Calculated properties

1. an isolated pair of neutral N and Tl atoms, lowest electronic state found, relative to the separate atoms: scalar-relativistic MP2 (remark: not checked against measurements) interatomic potential at 0.2 Å 8914.5 eV, interatomic potential at 0.25 Å 5544.0 eV, interatomic potential at 0.3 Å 3611.1 eV, interatomic potential at 0.35 Å 2432.4 eV, interatomic potential at 0.4 Å 1702.2 eV, interatomic potential at 0.45 Å 1228.5 eV
2. neutral Sn atom interacting with a neutral Cs atom in vacuum, pair energy minus the sum of the isolated-atom energies, lowest state found: scalar-relativistic CCSD(T) (remark: not checked against measurements) interatomic potential at 1 Å 322.6 eV, interatomic potential at 1.1 Å 212.1 eV, interatomic potential at 1.2 Å 143.4 eV, interatomic potential at 1.3 Å 99.26 eV, interatomic potential at 1.4 Å 69.86 eV, interatomic potential at 1.5 Å 49.60 eV
3. neutral N atom interacting with a neutral Kr atom in vacuum, pair energy minus the sum of the isolated-atom energies, lowest state found: scalar-relativistic Hartree-Fock (remark: not checked against measurements) interatomic potential at 0.9 Å 77.90 eV, interatomic potential at 1 Å 48.20 eV, interatomic potential at 1.1 Å 30.44 eV, interatomic potential at 1.2 Å 19.88 eV, interatomic potential at 1.3 Å 13.62 eV, interatomic potential at 1.4 Å 9.902 eV
4. an isolated pair of neutral Zr and Nb atoms, lowest electronic state found, relative to the separate atoms: scalar-relativistic Hartree-Fock (remark: not checked against measurements) interatomic potential at 1.3 Å 49.44 eV, interatomic potential at 1.4 Å 31.08 eV, interatomic potential at 1.5 Å 19.45 eV, interatomic potential at 1.6 Å 11.82 eV, interatomic potential at 1.8 Å 4.462 eV, interatomic potential at 2 Å 2.026 eV